Calculated properties

ScOs₃B₄ [Cmcm] was studied in DFT-r2SCAN, where its bare intraband plasma frequency ħω_p equals 2.72 eV, its unscreened plasma energy (minimum over polarisation directions) equals 0.71 eV, its percentage of solar radiation absorbed by an opaque slab equals 54 %, its visible light transmittance of a 10 nm film equals 21 %, its bandwidth of hyperbolic dispersion equals 0.36 eV and its average interband contribution to Im(ε) in the 800–2500 nm range equals 6.2.

Tb₃Ru₄Si₁₂ [Cmce] was studied in DFT-r2SCAN, where its ΔHf equals -0.7 eV/atom.

Within r2SCAN+SOC, FrGa3 [I-4m2] is found to have a r2SCAN+SOC band gap of 0.23 eV.

ordered Rb₀.₅K₀.₅NpCl₄ [P1̄] was studied in r2SCAN+U, where its mean atomic volume equals 35 Å³/atom.

Cs₃EuF₆ [R3̄m] was studied in DFT-HSE06, where its theoretical lowest direct bandgap equals 5.22 eV.

Within DFT-r2SCAN, SrHfO₃ [R3̄] is found to have a first-neighbor distance r(Hf–O) of 2.05 Å and a first-neighbor distance r(Sr–O) of 2.45 Å.

ZnBeGe₂N₄ [I4̄] was studied in DFT-r2SCAN, where its bulk elastic modulus equals 197 GPa.

BaGa2O3S [Imm2] was studied in DFT-r2SCAN, where its mean Bader basin volume V_Bader of Ba equals 25.1 Å^3, its mean Bader basin volume V_Bader of Ga equals 9.7 Å^3, its mean Bader basin volume V_Bader of O equals 16.5 Å^3 and its mean Bader basin volume V_Bader of S equals 28.3 Å^3.

Na₄GaCr₃O₈ [R3̄m] was studied in r2SCAN+U, where its number of 4s electrons per gallium atom in filled states equals 0.5, its DOS-weighted average of E − E_VBM over occupied Ga 4s states equals -6.04 eV, its number of 4p electrons per gallium atom in filled states equals 0.7, its DOS-weighted average of E − E_VBM over occupied Ga 4p states equals -4.46 eV, its number of 3d electrons per chromium atom in filled states equals 4.1 and its DOS-weighted average of E − E_VBM over occupied Cr 3d states equals -2.03 eV.

Within DFT-r2SCAN, V₄ZnGaC₂ [P6̄m2] is found to have a mean Bader basin volume V_Bader of V of 9.6 Å^3, a mean Bader basin volume V_Bader of Zn of 17.3 Å^3, a mean Bader basin volume V_Bader of Ga of 17.9 Å^3 and a mean Bader basin volume V_Bader of C of 10.5 Å^3.

La₃Rh₂ [R3̄] was studied in DFT-r2SCAN, where its bulk elastic modulus equals 57 GPa.

Within DFT-r2SCAN, Hf3Mn2Rh [P4/mmm] is found to have an interband part of Im ε(ω) at a photon energy of 3 eV of 21 and an interband part of Im ε(ω) at a photon energy of 5 eV of 12.